Calculated properties

Formula	Symmetry	Case	Functional	Remark	Result
tetragonal antiperovskite Li₂HOCl	-	two-dimensional (2D) nanosheet, 2L	TASK	doubtful	theoretical electronic band gap 1.24 eV
scandium nickel selenide (Sc₂Ni₂Se₇)	Fd3̄m	-	vdW-DF	-	mean density of states in a window of roughly ±0.4 eV centred on EF 0.407 states/eV per atom
Ag₂O₃ (silver(III) oxide)	Fdd2	bismuth at the silver position (Bi_{Ag}), sublattice concentration 1/12	r²SCAN+rVV10	doubtful: it includes the strain energy of another functional's geometry	ΔE_sub -2.56 eV
calcium iron nitride (Ca₃FeN₃)	Cmcm	(001)-oriented surface, 5.0 Å slab	HISS	-	magnetic moment per atom 0.43 μB/atom
cadmium mercury oxide (Cd₂HgO₃)	Imm2	(010)-oriented surface, 5.4 Å slab	DFT-LDA	doubtful: it includes the strain energy of another functional's geometry	specific surface energy 0.92 J/m²
Nb11CuO12	I4/mmm	-	r2SCAN meta-GGA	-	mean density of states in a window of roughly ±0.4 eV centred on EF 0.382 states/eV per atom
Ni2AuAgSn4	C2/m	neutral Au-on-Ni antisite, 32-atom cell, from the pure elements	PET-OMat-S (machine-learned potential)	-	formation energy E_f 0.38 eV
HfBr2I2	P2/c	neutral Hf vacancy, 30-atom cell	r²SCAN+D3(BJ)	-	average outward displacement of the defect's nearest neighbors -0.468 angstrom; largest displacement of a host atom 1.868 angstrom